Computed values

1. RhAl [Pm3̄m, cubic], substrate-free layer, 3.01 nm thick, parallel to the (111) plane, conduction along [12̄1] at 300 K, 35 layers of atoms, each face ending in aluminum: DFT-r2SCAN (remark: not checked against measurements) ballistic conductance per width 14.3 G₀/nm, ballistic conductance per cross-sectional area 0.368 ×10¹⁵ S/m², ratio to the bulk's ballistic conductance per area 0.865, ratio to the bulk's conductivity (at the same constant relaxation time) 0.675
2. Rh [Fm3̄m, cubic], substrate-free layer, 1.75 nm thick, parallel to the (110) plane, 13 monolayers, 300 K, transport along [11̄0]: PBEsol + non-self-consistent spin-orbit coupling on rescaled r²SCAN geometries (remark: not checked against measurements; functionals differ widely on its moments) ballistic conductance per width (Fermi level shifted by -0.2 eV) 35.5 G₀/nm, ballistic conductance per width (Fermi level shifted by -0.1 eV) 36.5 G₀/nm, ballistic conductance per width (Fermi level shifted by +0.1 eV) 36.0 G₀/nm, ballistic conductance per width (Fermi level shifted by +0.2 eV) 38.4 G₀/nm
3. CuAl₂ [I4/mcm, tetragonal], substrate-free layer, 0.57 nm thick, parallel to the (110) plane, 5 atomic planes, both surfaces truncated at the Al plane 1.35 Å above the next Al plane, ordered array of 4.9 O adatoms per nm² on the upper surface, current in the [001] direction at 300 K: DFT-r2SCAN (remark: not checked against measurements) ballistic conductance per width 2.77 G₀/nm, ballistic conductance per cross-sectional area 0.380 ×10¹⁵ S/m², ratio to the bulk's ballistic conductance per area 0.341, ratio to the bulk's conductivity (at the same constant relaxation time) 0.222, ratio to the clean film's ballistic conductance (along the same crystal direction) 0.426
4. RuAl [Pm-3m], free-standing 0.75 nm thick (100) film, 5 atomic layers, both faces Al-terminated, with 5.6 F atoms/nm² adsorbed in an ordered layer on the top face, 300 K, current along [011]: PBEsol on rescaled r²SCAN geometries (remark: not checked against measurements) ballistic conductance per width 6.01 G₀/nm, ballistic conductance per cross-sectional area 0.626 ×10¹⁵ S/m², ratio to the bulk's ballistic conductance per area 0.457, ratio to the bulk's conductivity (at the same constant relaxation time) 0.451, ratio to the clean film's ballistic conductance (along the same crystal direction) 1.29
5. Ir [Fm3̄m, cubic], substrate-free layer, 0.19 nm thick, parallel to the (100) plane, 1 monolayer, 300 K, transport along [001]: RPBE on rescaled r²SCAN geometries (remark: not checked against measurements; the relaxation wasn't fully converged; functionals differ widely on its moments) ballistic conductance per width (Fermi level shifted by -0.2 eV) 9.41 G₀/nm, ballistic conductance per width (Fermi level shifted by -0.1 eV) 8.30 G₀/nm, ballistic conductance per width (Fermi level shifted by +0.1 eV) 7.94 G₀/nm, ballistic conductance per width (Fermi level shifted by +0.2 eV) 8.49 G₀/nm
6. Ag [Fm3̄m, cubic], substrate-free layer, 1.42 nm thick, parallel to the (111) plane, 6 monolayers, 300 K, transport along [12̄1]: PBEsol on rescaled r²SCAN geometries (remark: not checked against measurements) ballistic conductance per width 15.6 G₀/nm, ballistic conductance per cross-sectional area 0.862 ×10¹⁵ S/m², ratio to the bulk's ballistic conductance per area 0.973, ratio to the bulk's conductivity (at the same constant relaxation time) 0.949
7. Mo [Im-3m], free-standing 0.67 nm thick (110) film, 3 atomic layers, 300 K, current along [1-1-1]: PBEsol on rescaled r²SCAN geometries (remark: not checked against measurements) ballistic conductance per width 14.1 G₀/nm, ballistic conductance per cross-sectional area 1.64 ×10¹⁵ S/m², ratio to the bulk's ballistic conductance per area 1.27, ratio to the bulk's conductivity (at the same constant relaxation time) 1.04
8. Pt [Fm3̄m, cubic], substrate-free layer, 1.13 nm thick, parallel to the (111) plane, 5 monolayers, 300 K, transport along [12̄1]: RPBE on rescaled PBEsol geometries (remark: not checked against measurements) ballistic conductance per width 26.4 G₀/nm, ballistic conductance per cross-sectional area 1.77 ×10¹⁵ S/m², ratio to the bulk's ballistic conductance per area 0.869, ratio to the bulk's conductivity (at the same constant relaxation time) 0.690